AlInGaSb3 in P1 / HSE03 (remark: doubtful: it includes the strain energy of another functional's geometry) / energy of mixing ΔE_mix (reference states: In₂GaSb₃ and Al₂GaSb₃, both in space group Cc) 1.894 meV per atom